Simulation summary

When Fr<sub>2</sub>AgBiBr<sub>6</sub> (Fm-3m, #225) is calculated with GAM, the electron effective mass is 0.30 m₀. When In<sub>2</sub>GaAl<sub>2</sub>Sb<sub>5</sub> (R3m, #160) is calculated with r2SCAN (remark: doubtful: the gap is so narrow that the bands may be inverted), the electron effective mass is 0.04 m₀. When AsSeCl (P2<sub>1</sub>/m, #11) is calculated with rVV10, the electron effective mass is 0.28 m₀. When Li<sub>4</sub>AgCl<sub>5</sub> (R-3m, #166) is calculated with HSE06, the electron effective mass is 0.71 m₀. When Ba<sub>3</sub>TaN<sub>3</sub> (Cmcm, #63) is calculated with SG4, the electron effective mass is 0.37 m₀. When Re<sub>2</sub>MoS<sub>5</sub>Se (Cm, #8) is calculated with SCAN+rVV10, the electron effective mass is 0.81 m₀. When Al2B4N3P3 (C222) is calculated with PBEsol (remark: doubtful: the gap is so narrow that the bands may be inverted), the electron effective mass is 0.21 m₀. When BaSrCdMoO<sub>6</sub> (F-43m, #216) is calculated with LDA+U, the electron effective mass is 1.94 m₀. We ran r²SCAN+D4 on TeAsBr (P3m1, #156) and found that its electron effective mass is 0.25 m₀. When Mg<sub>2</sub>PbSnTe<sub>4</sub> (P2/m, #10) is calculated with TASK, the electron effective mass is 0.22 m₀. We ran r2SCAN on Li<sub>2</sub>AlF<sub>5</sub> (P4/mmm, #123) and found that its electron effective mass is 0.72 m₀. When Na<sub>2</sub>ThSnS<sub>4</sub> (P2/m, #10) is calculated with MGGAC, the electron effective mass is 1.00 m₀. When Ca3NbVO8 (Cm) is calculated with r²SCAN+D3(BJ) (remark: doubtful), the electron effective mass is 4.11 m₀. When Pb4SnTe5 (C2/m) is calculated with LDA (remark: doubtful), the electron effective mass is 0.11 m₀. We ran mBEEF on ScInS<sub>2</sub> (P6<sub>3</sub>/mmc, #194) and found that its electron effective mass is 0.45 m₀. We ran LAK on KMgBiBr<sub>6</sub> (P312, #149) and found that its electron effective mass is 1.02 m₀. When Rb2BiSbO4 (C2) is calculated with PBEsol, the electron effective mass is 0.96 m₀. We ran r2SCAN on SrGaAs (P3m1, #156) and found that its electron effective mass is 0.31 m₀. We ran r2SCAN on In<sub>2</sub>Al<sub>3</sub>AsP<sub>4</sub> (R3m, #160) and found that its electron effective mass is 0.36 m₀. We ran LDA on LuOH (R-3m, #166) and found that its electron effective mass is 0.69 m₀. We ran TASK on Pb<sub>2</sub>Cd<sub>2</sub>S<sub>3</sub>Se (R-3m, #166) and found that its electron effective mass is 0.23 m₀. When LiHfPtTl (F-43m, #216) is calculated with LDA, the electron effective mass is 1.28 m₀. We ran PBEsol on LuGa<sub>3</sub>SiGe<sub>3</sub>O<sub>14</sub> (C2/m, #12) and found that its electron effective mass is 0.25 m₀. We ran PBEsol+D3(BJ) on In₂TeSSe (No. 9) (remark: doubtful: it relaxed to a cell whose proportions differ from the given one's by over 8%) and found that its electron effective mass is 0.18 m₀. When Cu2Al2SeSTe2 (C2) is calculated with r²SCAN+D3(BJ)-ATM, the electron effective mass is 0.22 m₀. We ran WC on LiTiRhSn (F-43m, #216) and found that its electron effective mass is 0.90 m₀. When Y<sub>3</sub>NO<sub>3</sub> (R-3m, #166) is calculated with EV93, the electron effective mass is 0.63 m₀. When Y<sub>2</sub>CS (R3m, #160) is calculated with MS1, the electron effective mass is 0.30 m₀. We ran TASK on Sc<sub>3</sub>InY<sub>2</sub>N<sub>6</sub> (P3m1, #156) and found that its electron effective mass is 0.40 m₀. We ran r2SCAN on RbNaLi<sub>2</sub>S<sub>2</sub> (P4mm, #99) and found that its electron effective mass is 0.40 m₀. When Pb2Zn2SSe3 (Pm) is calculated with optPBE-vdW, the electron effective mass is 0.25 m₀. We ran PBEsol on In<sub>2</sub>CN<sub>2</sub>O<sub>2</sub> (P6<sub>3</sub>/mmc, #194) and found that its electron effective mass is 0.41 m₀.